At the r²SCAN + SOC level, Ag2GeSe2S [#36] (remark: The undoped crystal's own electrons and holes change the coefficient by 10 μV/K or more up to 10¹⁸ per cm³ at 600 K and up to 10¹⁹ at 900 K, and the second set's often at heavier doping and lower temperature too. Those values, of which some even have their sign reversed, hang on the gap, and on giving electrons and holes the same relaxation time. r2SCAN usually makes a gap too narrow. HSE06 gives these bands a gap of 1.05 eV) shows a thermoelectric power of the undoped crystal at room temperature of -620 μV/K, a thermoelectric power of the undoped crystal at 600 K of -314 μV/K and a thermoelectric power of the undoped crystal at 900 K of -212 μV/K.